Computed values

| formula | space group | case | method | result |
|---|---|---|---|---|
| SrEu2Bi2 | #164 | - | r2SCAN | electronic DOS in a window of about ±0.4 eV centered on the Fermi energy 2.627 states/eV per atom; spin polarization near E_F 99.39 %; largest atomic spin magnetic moment 6.592 μ_B |
| YTi2Co | #11 | - | r2SCAN | electronic DOS in a window of about ±0.4 eV centered on the Fermi energy 1.203 states/eV per atom |
| Ni3Pd3Cd2 | #164 | (2,2) superlattice | r2SCAN | electronic DOS in a window of about ±0.4 eV centered on the Fermi energy 0.615 states/eV per atom; spin polarization near E_F -38.75 %; largest atomic spin magnetic moment 0.715 μ_B |
| HfNbSeSTe2 | P3m1 | 1 + 1 superlattice | rVV10 | electronic DOS in a window of about ±0.4 eV centered on the Fermi energy 0.525 states/eV per atom; G_VRH 20.95 GPa; isotropic Young's modulus in the Voigt–Reuss–Hill (VRH) scheme 52.13 GPa; c11 88.01 GPa; c12 18.37 GPa; c13 15.18 GPa |